Simulation summary

At the r²SCAN+SOC level, holes in NaInSi₂O₆ clinopyroxene shows a peak thermoelectric power factor per relaxation time at 300 K of 11 ×10¹⁰ W/(m K² s), a peak thermoelectric power factor per relaxation time at 600 K of 16 ×10¹⁰ W/(m K² s) and a peak thermoelectric power factor per relaxation time at 900 K of 18 ×10¹⁰ W/(m K² s).
According to r²SCAN+SOC, holes in Ba₃Si₆O₉N₄ in P3 (remark: The holes are so heavy that they may hop rather than move in bands, which the calculation assumes) has a peak thermoelectric power factor per relaxation time at 300 K of 9.6 ×10¹⁰ W/(m K² s), a peak thermoelectric power factor per relaxation time at 600 K of 10 ×10¹⁰ W/(m K² s) and a peak thermoelectric power factor per relaxation time at 900 K of 9.4 ×10¹⁰ W/(m K² s).
At the r²SCAN+SOC level, electrons in delafossite CuInO2 in R-3m (remark: The undoped crystal's own electrons and holes change the coefficient by 10 μV/K or more up to 10¹⁸ per cm³ at 600 K and up to 10¹⁹ at 900 K, and the second set's often at heavier doping and lower temperature too. Those values hang on the gap, and on giving electrons and holes the same relaxation time. r2SCAN usually makes a gap too narrow. HSE06 gives these bands a gap of 1.68 eV) shows a peak thermoelectric power factor per relaxation time at 300 K of 3.0 ×10¹⁰ W/(m K² s), a peak thermoelectric power factor per relaxation time at 600 K of 8.4 ×10¹⁰ W/(m K² s) and a peak thermoelectric power factor per relaxation time at 900 K of 15 ×10¹⁰ W/(m K² s).
At the HSE06+SOC level, electrons in bismuth oxyselenide in C2/c shows a peak thermoelectric power factor per relaxation time at 300 K of 5.6 ×10¹⁰ W/(m K² s), a peak thermoelectric power factor per relaxation time at 600 K of 15 ×10¹⁰ W/(m K² s) and a peak thermoelectric power factor per relaxation time at 900 K of 25 ×10¹⁰ W/(m K² s).
According to r²SCAN+SOC, holes in Mg₅ZnN₄ in Pmmn has a peak thermoelectric power factor per relaxation time at 300 K of 26 ×10¹⁰ W/(m K² s), a peak thermoelectric power factor per relaxation time at 600 K of 47 ×10¹⁰ W/(m K² s) and a peak thermoelectric power factor per relaxation time at 900 K of 59 ×10¹⁰ W/(m K² s).
At the r²SCAN+SOC level, electrons in TaSe3 in P21/m (remark: The undoped crystal's own electrons and holes change the coefficient by 10 μV/K or more up to 10²⁰ per cm³ at 300 K, up to 10²⁰ at 600 K and up to 10²¹ at 900 K, and the second set's often at heavier doping and lower temperature too. Those values, of which some even have their sign reversed, hang on the overlap, and on giving electrons and holes the same relaxation time. r2SCAN can close a real gap. HSE06 gives these bands no gap) shows a peak thermoelectric power factor per relaxation time at 300 K of 1.3 ×10¹⁰ W/(m K² s), a peak thermoelectric power factor per relaxation time at 600 K of 1.8 ×10¹⁰ W/(m K² s) and a peak thermoelectric power factor per relaxation time at 900 K of 2.4 ×10¹⁰ W/(m K² s).
At the r²SCAN+SOC level, electrons in CsSmS2 in R-3m shows a peak thermoelectric power factor per relaxation time at 300 K of 11 ×10¹⁰ W/(m K² s), a peak thermoelectric power factor per relaxation time at 600 K of 31 ×10¹⁰ W/(m K² s) and a peak thermoelectric power factor per relaxation time at 900 K of 55 ×10¹⁰ W/(m K² s).
According to r²SCAN+SOC, holes in monoclinic fergusonite-type holmium niobate has a peak thermoelectric power factor per relaxation time at 300 K of 10 ×10¹⁰ W/(m K² s), a peak thermoelectric power factor per relaxation time at 600 K of 25 ×10¹⁰ W/(m K² s) and a peak thermoelectric power factor per relaxation time at 900 K of 32 ×10¹⁰ W/(m K² s).